| Formula | Space group | System | Theory | Result |
|---|---|---|---|---|
| zinc metagermanate | P1̄ | on the lattice of ZnTiO3 | r2SCAN | mean NN distance 1.815 Å; mean distance between the germanium site and the 5 closest atoms 1.877 Å |
| ordered GaSe₀.₅S₀.₅ | P2/m | - | PET-OMat-S+D3(BJ) (machine-learned potential) | cell volume per atom 23 Å³ per atom |